4H-ZnS (space group P63mc), electrons
functional: r²SCAN + SOC
thermopower at 900 K for a doping level of 1e+19 cm⁻³: -241 μV/K
thermopower at 900 K for a doping level of 1e+20 cm⁻³: -90 μV/K

Sn5O2(PO4)2 (space group P-1, no. 2), holes
functional: r²SCAN + SOC
thermopower at 900 K for a doping level of 1e+18 cm⁻³: 753 μV/K
thermopower at 900 K for a doping level of 1e+19 cm⁻³: 555 μV/K
thermopower at 900 K for a doping level of 1e+20 cm⁻³: 358 μV/K
thermopower at 900 K for a doping level of 1e+21 cm⁻³: 174 μV/K